Computed values

harmonic transition-state theory on r2SCAN+rVV10//rev-vdW-DF2 run on loss of one I atom from adsorbed TaI₃ to the surface, forming TaI₂* and I*, on Si-terminated TaSi₂(101̄2) (remark: the same calculation in rev-vdW-DF2 missed its lab check on barriers; the surface itself rearranges) finished: log10 of the forward rate constant in s⁻¹ (200 °C) = 9.3, log10 of the forward rate constant in s⁻¹ (300 °C) = 9.9, log10 of the forward rate constant in s⁻¹ (400 °C) = 10.3, log10 of the backward rate constant in s⁻¹ (300 °C, per site at unit coverages) = 9.6
harmonic transition-state theory on optB88-vdW//rev-vdW-DF2 run on loss of one Cl atom from adsorbed MoCl₃ to the surface, forming MoCl₂* and Cl*, on Si-terminated Mo₃Si(110) (remark: the same calculation in rev-vdW-DF2 missed its lab check on barriers; no saddle was found on the path) finished: log10 of the forward rate constant in s⁻¹ (200 °C) = 11.2, log10 of the forward rate constant in s⁻¹ (300 °C) = 11.7, log10 of the forward rate constant in s⁻¹ (400 °C) = 12.0, log10 of the backward rate constant in s⁻¹ (300 °C, per site at unit coverages) = 11.6
harmonic transition-state theory on rev-vdW-DF2 run on elementary step MoO(OH)* + H* → MoO* + H₂O* on Mo(111) (remark: this method missed its lab check on barriers; the saddle is only one stage's, and another may be higher; DFT didn't follow the whole path) finished: log10 of the forward rate constant in s⁻¹ (200 °C, per site at unit coverages) = -6.9, log10 of the forward rate constant in s⁻¹ (300 °C, per site at unit coverages) = -3.4, log10 of the forward rate constant in s⁻¹ (400 °C, per site at unit coverages) = -0.9, log10 of the backward rate constant in s⁻¹ (300 °C, per site at unit coverages) = 8.9
harmonic transition-state theory on r2SCAN+rVV10//rev-vdW-DF2 run on the reaction AlHCl* → AlCl* + H* on Al/Ir-terminated IrAl(110) (remark: the same calculation in rev-vdW-DF2 missed its lab check on barriers; a bond is so stretched that an adsorbate may be little more than its pieces) finished: log10 of the forward rate constant in s⁻¹ (200 °C) = 12.0, log10 of the forward rate constant in s⁻¹ (300 °C) = 12.2, log10 of the forward rate constant in s⁻¹ (400 °C) = 12.4
harmonic transition-state theory on optB88-vdW//rev-vdW-DF2 run on reaction Ru(dmpd)2* → Ru(CH3C(CH)CHC(CH2)CH3)(dmpd)* + H* on Ru(0001), dmpd: 2,4-dimethylpentadienyl (remark: the same calculation in rev-vdW-DF2 missed its lab check on barriers; the barrier may be too low, as DFT didn't follow the whole path; no saddle, as the path falls straight to the products) finished: log10 of the forward rate constant in s⁻¹ (200 °C) = 13.0, log10 of the forward rate constant in s⁻¹ (300 °C) = 13.0, log10 of the forward rate constant in s⁻¹ (400 °C) = 13.0, log10 of the backward rate constant in s⁻¹ (300 °C, per site at unit coverages) = -15.1, log10 of the reaction probability per collision from the gas (300 °C) = 0.0
harmonic transition-state theory on rev-vdW-DF2 run on reaction NH* → H* + N* on Al/Ni-terminated NiAl(110) precovered with 10.7 O per nm², simulation cell of 0.94 nm² in the surface plane (remark: this method missed its lab check on clean surfaces' barriers; the surface itself rearranges; the layer rearranges into a higher form than its reference, and a lower one may exist) finished: log10 of the forward rate constant in s⁻¹ (200 °C) = 1.8, log10 of the forward rate constant in s⁻¹ (300 °C) = 3.8, log10 of the forward rate constant in s⁻¹ (400 °C) = 5.3
harmonic transition-state theory on optB88-vdW//rev-vdW-DF2 run on reaction C2H2* → 2 CH* on Si-terminated hexagonal MoSi2(10-11) (remark: the same calculation in rev-vdW-DF2 missed its lab check on barriers; a much lower path may exist) finished: log10 of the forward rate constant in s⁻¹ (200 °C) = -3.6, log10 of the forward rate constant in s⁻¹ (300 °C) = -0.6, log10 of the forward rate constant in s⁻¹ (400 °C) = 1.5, log10 of the backward rate constant in s⁻¹ (300 °C, per site at unit coverages) = 0.8, log10 of the reaction probability per collision from the gas (300 °C) = 0.0
harmonic transition-state theory on optB88-vdW//rev-vdW-DF2 run on *CH₂CHCHN(CH₂)CH₂ → *CH₂NCH₂ + *CH₂CHCH on the Si-terminated (111) facet of NiSi₂ (remark: the same calculation in rev-vdW-DF2 missed its lab check on barriers) finished: log10 of the forward rate constant in s⁻¹ (200 °C) = 0.0, log10 of the forward rate constant in s⁻¹ (300 °C) = 2.4, log10 of the forward rate constant in s⁻¹ (400 °C) = 4.1, log10 of the backward rate constant in s⁻¹ (300 °C, per site at unit coverages) = 0.8
harmonic transition-state theory on RPBE//rev-vdW-DF2 run on carbon-depositing step CNH₂* → NH₂* + C* on the (111) face of nickel finished: log10 of the forward rate constant in s⁻¹ (200 °C) = -8.8, log10 of the forward rate constant in s⁻¹ (300 °C) = -5.1, log10 of the forward rate constant in s⁻¹ (400 °C) = -2.5, log10 of the backward rate constant in s⁻¹ (300 °C, per site at unit coverages) = 3.5
harmonic transition-state theory on r2SCAN+rVV10//rev-vdW-DF2 run on reaction Rh(EtCp)(cod)* + O* → Rh(cyclo[C(CHCH3)CHCHCHCH])(cod)* + OH* on Rh(111), cod: 1,5-cyclooctadiene (remark: the same calculation in rev-vdW-DF2 missed its lab check on barriers; the barrier may be too low, as DFT didn't follow the whole path; the slab's lower magnetic state isn't used) finished: log10 of the forward rate constant in s⁻¹ (200 °C, per site at unit coverages) = 3.5, log10 of the forward rate constant in s⁻¹ (300 °C, per site at unit coverages) = 5.1, log10 of the forward rate constant in s⁻¹ (400 °C, per site at unit coverages) = 6.3, log10 of the backward rate constant in s⁻¹ (300 °C, per site at unit coverages) = -10.3
harmonic transition-state theory on RPBE//rev-vdW-DF2 run on *SiHCl → *SiCl + *H over Cu(111) finished: log10 of the forward rate constant in s⁻¹ (200 °C) = 10.7, log10 of the forward rate constant in s⁻¹ (300 °C) = 11.0, log10 of the forward rate constant in s⁻¹ (400 °C) = 11.3, log10 of the backward rate constant in s⁻¹ (300 °C, per site at unit coverages) = 10.4
harmonic transition-state theory on r2SCAN+rVV10//rev-vdW-DF2 run on *Ta(C₂H₅)(CH₃)₃Cl → *Ta(CH₃)₃Cl + *C₂H₅ on the Al-terminated (110) facet of Al₃Ta (remark: the same calculation in rev-vdW-DF2 missed its lab check on barriers) finished: log10 of the forward rate constant in s⁻¹ (200 °C) = 8.6, log10 of the forward rate constant in s⁻¹ (300 °C) = 9.3, log10 of the forward rate constant in s⁻¹ (400 °C) = 9.8, log10 of the backward rate constant in s⁻¹ (300 °C, per site at unit coverages) = -0.5
harmonic transition-state theory on rev-vdW-DF2 run on reaction Mo(N(CH3)2)3(NH2)* → Mo(HN(CH3)2)(N(CH3)2)2(NH)* on Mo/N-terminated β-Mo2N(001) (remark: this method missed its lab check on barriers) finished: log10 of the forward rate constant in s⁻¹ (200 °C) = -1.3, log10 of the forward rate constant in s⁻¹ (300 °C) = 1.2, log10 of the forward rate constant in s⁻¹ (400 °C) = 2.9, log10 of the backward rate constant in s⁻¹ (300 °C) = 2.2
harmonic transition-state theory on RPBE//rev-vdW-DF2 run on dissociation of Al(CH₃CH(CH₃)O)Cl₂* into AlCl₂* and CH₃CH(CH₃)O* on Al-terminated Al₃Ti(110) finished: log10 of the forward rate constant in s⁻¹ (200 °C) = 3.7, log10 of the forward rate constant in s⁻¹ (300 °C) = 5.3, log10 of the forward rate constant in s⁻¹ (400 °C) = 6.4, log10 of the backward rate constant in s⁻¹ (300 °C, per site at unit coverages) = 8.1, log10 of the reaction probability per collision from the gas (300 °C) = -0.7
harmonic transition-state theory on RPBE//rev-vdW-DF2 run on *IrI₂ → *IrI + *I over Ir(111) finished: log10 of the forward rate constant in s⁻¹ (200 °C) = 9.0, log10 of the forward rate constant in s⁻¹ (300 °C) = 9.6, log10 of the forward rate constant in s⁻¹ (400 °C) = 10.0, log10 of the backward rate constant in s⁻¹ (300 °C, per site at unit coverages) = 6.4
harmonic transition-state theory on RPBE//rev-vdW-DF2 run on the reaction ring-C6* → chain-C6* on Ni/Si-terminated NiSi(111), chain-C6: a chain of bare carbon atoms, ring-C6: a ring of bare carbon atoms (remark: the surface itself rearranges) finished: log10 of the forward rate constant in s⁻¹ (200 °C) = -9.2, log10 of the forward rate constant in s⁻¹ (300 °C) = -5.0, log10 of the forward rate constant in s⁻¹ (400 °C) = -2.2, log10 of the backward rate constant in s⁻¹ (300 °C) = 4.3
harmonic transition-state theory on rev-vdW-DF2 run on reaction CH* → C* + H* on Si-terminated C49-TiSi2(021) (axes a < c < b) (remark: this method missed its lab check on barriers) finished: log10 of the forward rate constant in s⁻¹ (200 °C) = -1.5, log10 of the forward rate constant in s⁻¹ (300 °C) = 1.1, log10 of the forward rate constant in s⁻¹ (400 °C) = 2.9, log10 of the backward rate constant in s⁻¹ (300 °C, per site at unit coverages) = 2.0
harmonic transition-state theory on r2SCAN+rVV10//rev-vdW-DF2 run on elementary step CH₃N(C)CH₂* + O* → CH₃N(C)CH* + OH* on W(110) (remark: the same calculation in rev-vdW-DF2 missed its lab check on barriers) finished: log10 of the forward rate constant in s⁻¹ (200 °C, per site at unit coverages) = -1.9, log10 of the forward rate constant in s⁻¹ (300 °C, per site at unit coverages) = 0.8, log10 of the forward rate constant in s⁻¹ (400 °C, per site at unit coverages) = 2.6, log10 of the backward rate constant in s⁻¹ (300 °C, per site at unit coverages) = 7.1
harmonic transition-state theory on rev-vdW-DF2 run on reaction SiH2Br* → SiHBr* + H* on Si-terminated ZrSi2(021) (axes c < a < b) (remark: this method missed its lab check on barriers) finished: log10 of the forward rate constant in s⁻¹ (200 °C) = 8.3, log10 of the forward rate constant in s⁻¹ (300 °C) = 9.1, log10 of the forward rate constant in s⁻¹ (400 °C) = 9.6, log10 of the backward rate constant in s⁻¹ (300 °C, per site at unit coverages) = 5.9
harmonic transition-state theory on r2SCAN+rVV10//rev-vdW-DF2 run on SiI₃N(CH₃)₂* dissociation to SiI₂N(CH₃)₂* + I* over Si-terminated TiSi(210) (lattice constants b < c < a) (remark: the same calculation in rev-vdW-DF2 missed its lab check on barriers) finished: log10 of the forward rate constant in s⁻¹ (200 °C) = 11.1, log10 of the forward rate constant in s⁻¹ (300 °C) = 11.4, log10 of the forward rate constant in s⁻¹ (400 °C) = 11.6, log10 of the backward rate constant in s⁻¹ (300 °C, per site at unit coverages) = -4.1, log10 of the reaction probability per collision from the gas (300 °C) = 0.0
harmonic transition-state theory on optB88-vdW//rev-vdW-DF2 run on reaction SiH2Cl2* → SiHCl2* + H* on Si-terminated CoSi2(111) precovered with 5.4 SiCl per nm², simulation cell of 1.12 nm² in the surface plane (remark: the same calculation in rev-vdW-DF2 missed its lab check on clean surfaces' barriers) finished: log10 of the forward rate constant in s⁻¹ (200 °C) = 3.4, log10 of the forward rate constant in s⁻¹ (300 °C) = 4.9, log10 of the forward rate constant in s⁻¹ (400 °C) = 6.0, log10 of the backward rate constant in s⁻¹ (300 °C, per site at unit coverages) = 4.4, log10 of the reaction probability per collision from the gas (300 °C, if the layer doesn't block it) = -5.2
harmonic transition-state theory on optB88-vdW//rev-vdW-DF2 run on loss of N(CH₃)₃ from surface-bound AlH₃(N(CH₃)₃), giving AlH₃* + N(CH₃)₃*, on Al/Co-terminated CoAl(110) (remark: the same calculation in rev-vdW-DF2 missed its lab check on barriers; it probably has a faster way to split) finished: log10 of the forward rate constant in s⁻¹ (200 °C) = 6.5, log10 of the forward rate constant in s⁻¹ (300 °C) = 7.9, log10 of the forward rate constant in s⁻¹ (400 °C) = 8.8, log10 of the backward rate constant in s⁻¹ (300 °C, per site at unit coverages) = 9.4, log10 of the reaction probability per collision from the gas (300 °C) = 0.0
harmonic transition-state theory on optB88-vdW//rev-vdW-DF2 run on the reaction Si2H6* → 2 SiH3* on Si-terminated MnP-type RhSi(011) (axes b < a < c) (remark: the same calculation in rev-vdW-DF2 missed its lab check on barriers; the barrier may be far too high, as the path may not begin at the reactant's lowest pose; only an estimate, as no saddle converged) finished: log10 of the forward rate constant in s⁻¹ (200 °C) = 7.3, log10 of the forward rate constant in s⁻¹ (300 °C) = 8.6, log10 of the forward rate constant in s⁻¹ (400 °C) = 9.5, log10 of the backward rate constant in s⁻¹ (300 °C, per site at unit coverages) = -3.6, log10 of the reaction probability per collision from the gas (300 °C) = -2.1
harmonic transition-state theory on rev-vdW-DF2 run on scission of chemisorbed SiCl₃CH₃ into adsorbed SiCl₂CH₃ and adsorbed Cl on CsCl-type RuSi(110) with Ru/Si termination (remark: this method missed its lab check on barriers; DFT didn't follow the whole path) finished: log10 of the forward rate constant in s⁻¹ (200 °C) = 5.0, log10 of the forward rate constant in s⁻¹ (300 °C) = 6.2, log10 of the forward rate constant in s⁻¹ (400 °C) = 7.1, log10 of the backward rate constant in s⁻¹ (300 °C, per site at unit coverages) = -0.9, log10 of the reaction probability per collision from the gas (300 °C) = -6.1